In3Ga3SeS2Te3 (P1) was studied in HSE06+D3, where its energy of mixing from InGaSeTe and InGaSTe in the Cm structure equals -0.260 meV/atom.